First-principles data

When the (100) facet of tetragonal Ta3B2 (space group P4/mbm, #127) (t_film = 6.2 Å) is calculated with DFT-PBE, the density of states within about 0.2 eV of the Fermi level is 0.807 states/eV per atom. We ran DFT-r2SCAN on the (101) facet of tetragonal LaCo2Ge2 (space group I4/mmm, #139) (t_film = 11.4 Å) and found that its density of states within about 0.2 eV of the Fermi level is 0.839 states/eV per atom. We ran AM05 on the (010) facet of orthorhombic MoGeO4 (space group Cmmm, #65) (t_film = 13.4 Å) (remark: not the ground state) and found that its density of states within about 0.2 eV of the Fermi level is 0.508 states/eV per atom, its spin polarisation near the Fermi level is 22.02 % and its largest spin moment on one atom is 0.940 μB. When the (100) surface of NiPdGe2 (space group Pmn21) (7.0 Å film) is calculated with DFT-r2SCAN, the density of states within about 0.2 eV of the Fermi level is 0.430 states/eV per atom. We ran LDA (VWN) on 1T-PtSe2 (space group P-3m1) and found that its density of states within about 0.2 eV of the Fermi level is 0.259 states/eV per atom and its mean Fermi velocity is 4.698 10⁵ m/s. We ran DFT-r2SCAN on the (11-20) facet of rhombohedral GeSb2Se4 (space group R-3m, #166) (t_film = 5.8 Å) (remark: doubtful) and found that its density of states within about 0.2 eV of the Fermi level is 0.448 states/eV per atom. We ran DFT (LDA) on orthorhombic CoNiB (space group Ima2, #46) and found that its density of states within about 0.2 eV of the Fermi level is 1.054 states/eV per atom, its spin polarisation near the Fermi level is -15.75 % and its largest spin moment on one atom is 0.157 μB. We ran DFT-PBEsol on orthorhombic Ca2GaSn (space group Amm2, #38) and found that its density of states within about 0.2 eV of the Fermi level is 0.324 states/eV per atom and its mean Fermi velocity is 4.378 10⁵ m/s. We ran DFT-PBEsol on monoclinic Ni2GeSi (space group P2_1/m, #11) and found that its density of states within about 0.2 eV of the Fermi level is 0.314 states/eV per atom. When Co2AgCu4 (space group C2/m) is calculated with vdW-DF-C09, the density of states within about 0.2 eV of the Fermi level is 0.823 states/eV per atom, the spin polarisation near the Fermi level is -64.53 % and the largest spin moment on one atom is 1.610 μB. When Au2InSn (space group Pmn21) is calculated with DFT-r2SCAN, the density of states within about 0.2 eV of the Fermi level is 0.359 states/eV per atom. We ran DFT-r2SCAN on the (11-20) facet of hcp Re (space group P6_3/mmc, #194) (t_film = 11.0 Å) and found that its density of states within about 0.2 eV of the Fermi level is 0.764 states/eV per atom. When the (11-20) facet of rhombohedral LaCo2Ge (space group R-3m, #166) (t_film = 4.0 Å) is calculated with DFT-PBE, the density of states within about 0.2 eV of the Fermi level is 0.974 states/eV per atom. When the (100) facet of monoclinic Fe4Ni (space group C2/m, #12) (t_film = 5.7 Å) is calculated with revPBE, the density of states within about 0.2 eV of the Fermi level is 0.990 states/eV per atom, the spin polarisation near the Fermi level is -67.83 % and the largest spin moment on one atom is 2.967 μB. We ran BLYP on the (10-10) facet of rhombohedral VNbC2 (space group R-3m, #166) (t_film = 3.5 Å) and found that its density of states within about 0.2 eV of the Fermi level is 0.586 states/eV per atom. When the (101) surface of NiIn2 (space group I4/mcm) (10.3 Å film) is calculated with DFT-r2SCAN (remark: doubtful), the density of states within about 0.2 eV of the Fermi level is 0.537 states/eV per atom. When the (001) surface of FeB-type MnB (space group Pnma) (6.2 Å film) is calculated with DFT-PBE, the density of states within about 0.2 eV of the Fermi level is 0.720 states/eV per atom, the spin polarisation near the Fermi level is 23.64 % and the largest spin moment on one atom is 2.420 μB. We ran DFT-PBE on the (110) surface of WGe2 (space group I4/mmm) (7.0 Å film) and found that its density of states within about 0.2 eV of the Fermi level is 0.602 states/eV per atom. When the (001) facet of monoclinic TiGeSi (space group C2/c, #15) (t_film = 6.5 Å) is calculated with DFT-PBE, the density of states within about 0.2 eV of the Fermi level is 0.979 states/eV per atom. When the (010) facet of Pt2Mo-type VNi2 (t_film = 3.5 Å) is calculated with DFT-PBEsol, the density of states within about 0.2 eV of the Fermi level is 2.193 states/eV per atom. When Hf3Zr2 (space group C2/m) is calculated with DFT-PBE, the density of states within about 0.2 eV of the Fermi level is 0.867 states/eV per atom. When a two-dimensional (2D) nanosheet of orthorhombic NiNb2S5 (space group Cmcm, #63) (1-layer slab) is calculated with DFT-PBE, the density of states within about 0.2 eV of the Fermi level is 0.219 states/eV per atom. We ran DFT-r2SCAN on a (001) surface slab of NiS (about 14 Å thick, with oxygen in place of the outermost sulfur) and found that its density of states within about 0.2 eV of the Fermi level is 0.545 states/eV per atom, its spin polarisation near the Fermi level is -44.73 % and its largest spin moment on one atom is 1.315 μB. When the (110) surface of CSi2 (space group Imma) (11.3 Å film) is calculated with DFT-PBEsol, the density of states within about 0.2 eV of the Fermi level is 0.225 states/eV per atom.